Computed values

zb-Al$_{0.67}$Sc$_{0.33}$N with 6.25% of the cations replaced by Mg and 2.08% of the N sites left vacant for charge compensation, 0 GPa, Al$_{29}$Sc$_{16}$Mg$_3$N$_{47}$ quasirandom supercell, single configuration by r²SCAN+rVV10 (remark: not checked against measurements) => relative energy with respect to the wurtzite phase 131.7 meV per formula unit